DFT results

α-cristobalite SiO2(101) with 4.9 single silanols per nm², reaction O-SiH(NMe2)2* + H2O + H2O → O-SiH(NMe2)(OH)* + HNMe2 + H2O (co-reactant's ligand exchange; following O-H* + SiH(NMe2)3 → O-SiH(NMe2)2* + HNMe2; the grafted Si is bonded to one O of the surface), 1.63 nm² cell
functional: rev-vdW-DF2//r²SCAN+rVV10
remark: not checked against measurements
energy of co-adsorbing both molecules ahead of reaction (negative when bound): -1.27 eV
overall reaction energy, from separated reactants to separated products: -0.08 eV
reaction energy at the most stable site found, from separated reactants to separated products: -0.42 eV
energy of the adsorbed products relative to the separated reactants, before desorption: -1.01 eV
combined desorption energy of both gas-phase products: 0.93 eV